DFT results

GGA-PBEsol run on perovskite-phase BaTiO₃ with Sr occupying 2 of the Ba sites and Hf occupying 2 of the Ti sites in 8 formula units, one quasi-random structure, cell and atomic positions fully optimized (remark: not checked against measurements) finished: energy with respect to 0.75 BaTiO₃ + 0.25 SrHfO₃ in their perovskite phases = 17.8 meV per formula unit